| Crystal | Space group | Functional | Result |
|---|---|---|---|
| KLaO6Sn2 | P4/mmm, No. 123 | PBE+D3 | hole mass (harmonic mean over directions) 1.775 m_e |
| Cd3HgS2Se2 | Pmm2, No. 25 | PBEsol+D3(BJ) | hole mass (harmonic mean over directions) 0.164 m_e; shear modulus (Hill average) 12.10 GPa; Young's modulus (Hill average) 34.09 GPa; Poisson's ratio (Hill average) 0.409; longitudinal speed of sound in a polycrystal 3.603 km/s |